{"compound": "CoNb2Si2", "space_group": "Immm", "method": "HSE06", "elastic Debye temperature θD [K]": 617.0}